Calculated properties

compound, symmetry, case, theory, remark, result
ordered GaTe0.5S0.5, -, "Sn incorporated on the Ga sublattice (next to 1 Ga and 3 Te) in a sheet, 1 in 18", PBEsol, doubtful, net spin moment of the cell 0.481 μB; largest spin moment on one atom 0.046 μB
Al2InGa3PAs5, No. 146, -, PBEsol, -, volume 23.1 Å³ per atom
V6Mo, No. 12, -, PET-MAD-S 1.6 (machine-learned potential), -, bulk modulus 144 GPa
Mg4YAu5, No. 123, "Cd incorporated on the Mg sublattice (next to 8 Au and 6 Mg), 1 in 16", PBEsol, -, density of states within about 0.4 eV of the Fermi level 0.381 states/eV per atom
LaPd2Al4Si, P4/nmm, -, WC, -, density of states within about 0.4 eV of the Fermi level 0.360 states/eV per atom
ordered In0.8Al0.2P0.6As0.4, No. 8, "Ge incorporated on the As sublattice, 1 in 6", r²SCAN, doubtful, substitution energy 1.72 eV
Hf2Pt9Ga, P4/mmm, "neutral Pt vacancy (site 3 of 4), 24-atom cell, from the pure elements", optB88-vdW, doubtful: it includes the strain energy of another functional's geometry, formation energy 2.01 eV
InGa5AlSb7, No. 8, "neutral Sb-site vacancy (site 7 of 7), 42-atom cell", PBEsol, -, mean outward shift of the defect site's first shell of neighbours -0.495 Å; largest shift of a host atom 0.805 Å
Sn3GeSi2, Cm, "(010) surface, 8.5 Å film, hydrogen-capped", HSE06, -, calculated band gap 1.58 eV
Rb2Te5, No. 12, "(001)-oriented surface, 10.2 Å film", PBEsol, -, electron affinity 2.75 eV
H6AlO4I, No. 15, "Ge incorporated on the Al sublattice, 1 in 4", r²SCAN, -, net spin moment of the cell 1 μB; largest spin moment on one atom 0.257 μB
InGa6N7, No. 146, -, r²SCAN, -, lattice constant a 8.555 Å; lattice constant c 7.928 Å
La2NiGa8, Cmmm, "Zn substituting for Ga (site 2 of 3), 1 in 24", PBEsol, -, lattice constant a 6.105 Å; lattice constant b 6.110 Å; lattice constant c 11.37 Å; mean distance from the doped site to its 12 nearest neighbours 3.088 Å; change in volume per atom -0.019 %
Pt2Cu5, No. 15, -, MEAM (force field), -, lowest optical phonon at the zone centre (negative if imaginary) 69.48 cm⁻¹
C40 TaGe2, No. 181, "(0001)-oriented surface, 11.2 Å film", MVS, -, density of states within about 0.2 eV of the Fermi level 0.453 states/eV per atom
Sr6SiGeO2, Pmn21, -, rMS-RPBEl, doubtful: it includes the strain energy of another functional's geometry, energy of mixing from Sr3SiO and Sr3GeO in the Pnma structure 0.060 meV/atom
NbNiGe, No. 139, "(001)-oriented surface, 6.4 Å film", PBEsol, -, work function 3.80 eV
SrZn11, I41/amd, "Au substituting for Zn (site 1 of 3), 1 in 22", r²SCAN, -, substitution energy -0.64 eV
GeSi15, Pmm2, -, HSE06, -, calculated widest gap near the Fermi level 1.085 eV; calculated gap between filled and empty levels 1.085 eV
La2FeNiGe4, Amm2, "neutral Ni vacancy, 32-atom cell", PBEsol, doubtful, density of states within about 0.4 eV of the Fermi level 0.726 states/eV per atom; spin polarisation near the Fermi level -1.74 %; net spin moment of the cell 0.338 μB; largest spin moment on one atom 1.076 μB
Ga5NPAs3, No. 44, -, PBEsol, -, shear modulus (Hill average) 48.38 GPa; Young's modulus (Hill average) 121.9 GPa; Poisson's ratio (Hill average) 0.259; Vickers hardness (empirical estimate) 7.306 GPa; longitudinal speed of sound in a polycrystal 5.312 km/s; transverse speed of sound in a polycrystal 3.028 km/s
Ag3Te, No. 139, "(100)-oriented surface, 6.4 Å film", HSE06, doubtful: it includes the strain energy of another functional's geometry, surface energy 0.49 J/m²
Ti2TaMo6, No. 12, "(010)-oriented surface, 6.6 Å film", EAM (force field), -, surface energy 2.20 J/m²
CrMn2Si, No. 225, "Co incorporated on the Mn sublattice, 1 in 16", r²SCAN, -, density of states within about 0.4 eV of the Fermi level 0.628 states/eV per atom